Task: estimate the r2SCAN meta-GGA result for θ-Al$_2$Cu (No. 140).
Answer: u$_{rms}$,∥c(Cu, 298 K) 0.068 Å, Cu RMS displacement ⊥ c at 298 K 0.085 Å, u$_{rms}$,∥c(Al, 298 K) 0.092 Å and Al RMS displacement ⊥ c at 298 K 0.094 Å

Q: What does HSE06+SOC give for holes in Ba3Hf2S7 (I4/mmm)?
A: The Seebeck coefficient S at room temperature and doping concentration 1e+18 cm⁻³ is 556 μV/K, the Seebeck coefficient S at room temperature and doping concentration 1e+19 cm⁻³ is 359 μV/K, the Seebeck coefficient S at room temperature and doping concentration 1e+20 cm⁻³ is 177 μV/K and the Seebeck coefficient S at room temperature and doping concentration 1e+21 cm⁻³ is 95 μV/K.

Q: What does r2SCAN meta-GGA give for B2 CoHf (No. 221)?
A: The maximum phonon frequency is 201 1/cm, the average phonon frequency ⟨ω⟩ is 150 1/cm, the first-moment Debye temperature is 288 K, the width of the largest phonon bandgap is 0 1/cm, the phonon zero-point energy E$_{ZP}$ is 27.9 meV per atom and the constant-volume specific heat capacity at 298 K is 0.201 kJ/(kg K).

Q: What does r2SCAN meta-GGA give for In(SeO3)F (P21/m)?
A: The shortest Se–O distance is 1.68 Å and the shortest In–F distance is 2.10 Å.

Task: estimate the HSE06+SOC result for electrons in NbInO$_3$ (No. 148).
Answer: Seebeck coefficient S at T = 900 K and doping concentration 1e+18 cm⁻³ -796 μV/K, Seebeck coefficient S at T = 900 K and doping concentration 1e+19 cm⁻³ -600 μV/K, Seebeck coefficient S at T = 900 K and doping concentration 1e+20 cm⁻³ -401 μV/K and Seebeck coefficient S at T = 900 K and doping concentration 1e+21 cm⁻³ -202 μV/K

Task: estimate the r²SCAN+SOC result for holes in ilmenite-type SnTiO$_3$ (No. 148).
Answer: Seebeck coefficient S at T = 900 K and doping concentration 1e+18 cm⁻³ 535 μV/K, Seebeck coefficient S at T = 900 K and doping concentration 1e+19 cm⁻³ 343 μV/K and Seebeck coefficient S at T = 900 K and doping concentration 1e+20 cm⁻³ 162 μV/K

Q: What does r2SCAN meta-GGA give for laurionite-type PbOHI?
A: The high-frequency dielectric constant ε$_∞$ is 5.37, the ionic contribution to the dielectric constant is 19.8, the refraction index is 2.32, the birefringence is 0.103, the below-bandgap Fresnel reflectance is 0.158 and the electronic contribution to the polarizability is 12.5 Å³ per formula unit.

Q: What does r2SCAN meta-GGA give for IrRhMg$_2$O$_6$ (No. 146) (at 300 K)?
A: The κ$_L$ along a in a single 100 nm grain is 6.2 W/(m·K), the κ$_L$ along b in a single 100 nm grain is 6.2 W/(m·K) and the c-axis lattice thermal conductivity of a single 100 nm grain is 7.2 W/(m·K).